monoclinic HfO2 (space group P21/c), In on Hf's site next to Ti on Hf's site, charge 0, spin 1/2, about C1 symmetry, nucleus: Hf with 7 O at 2.04 to 2.21 Å, 2.21 Å from the atom with the most spin | r2SCAN on HSE06 geometries (remark: hardly checked against measurements for such a metal; a lower, rearranged state exists; the isotropic part lacks core polarization) | ¹⁷⁷Hf Fermi contact hyperfine interaction -15.3 MHz | ¹⁷⁷Hf dipolar HFC A_dip (A∥ = A_iso + 2A_dip) -0.57 MHz